First-principles data

Within an optimally tuned hybrid (PBE-based), chalcopyrite InAgTe2 is found to have a tuned short-range exact-exchange mixing parameter of 30.8 % and a spatial spread of the Wannier orbital on which the hybrid functional is tuned of 3.20 Å².
RuTeSe in P213 was studied in an optimally tuned hybrid (PBE-based), where its tuned short-range exact-exchange mixing parameter equals 4.9 % and its spatial spread of the Wannier orbital on which the hybrid functional is tuned equals 2.15 Å².
Within an optimally tuned hybrid (PBE-based), Ag2BaSiS4 in I222 is found to have a tuned short-range exact-exchange mixing parameter of 29.9 % and a spatial spread of the Wannier orbital on which the hybrid functional is tuned of 2.40 Å².
Zn2PN3 in Cmc21 was studied in an optimally tuned hybrid (PBE-based), where its tuned short-range exact-exchange mixing parameter equals 25.0 % and its spatial spread of the Wannier orbital on which the hybrid functional is tuned equals 1.35 Å².
Within an optimally tuned hybrid (PBE-based), La2Sn2SiO9 in C2/m is found to have a tuned short-range exact-exchange mixing parameter of 24.7 % and a spatial spread of the Wannier orbital on which the hybrid functional is tuned of 1.29 Å².
Bi2Pt2O7 in Fd-3m was studied in an optimally tuned hybrid (PBE-based), where its tuned short-range exact-exchange mixing parameter equals 16.5 % and its spatial spread of the Wannier orbital on which the hybrid functional is tuned equals 1.61 Å².
CuTe2I in P21/c was studied in an optimally tuned hybrid (PBE-based), where its tuned short-range exact-exchange mixing parameter equals 26.5 % and its spatial spread of the Wannier orbital on which the hybrid functional is tuned equals 0.61 Å².
InNaTe2 in I4/mcm was studied in an optimally tuned hybrid (PBE-based), where its tuned short-range exact-exchange mixing parameter equals 31.0 % and its spatial spread of the Wannier orbital on which the hybrid functional is tuned equals 3.00 Å².
AlCdAsSe in Pca21 was studied in an optimally tuned hybrid (PBE-based), where its tuned short-range exact-exchange mixing parameter equals 30.8 % and its spatial spread of the Wannier orbital on which the hybrid functional is tuned equals 3.41 Å².
Within an optimally tuned hybrid (PBE-based), Rb2Be2Si2O7 in Pnn2 is found to have a tuned short-range exact-exchange mixing parameter of 37.0 % and a spatial spread of the Wannier orbital on which the hybrid functional is tuned of 1.62 Å².
Sr2PbO4 in Pbam was studied in an optimally tuned hybrid (PBE-based), where its tuned short-range exact-exchange mixing parameter equals 19.5 % and its spatial spread of the Wannier orbital on which the hybrid functional is tuned equals 1.21 Å².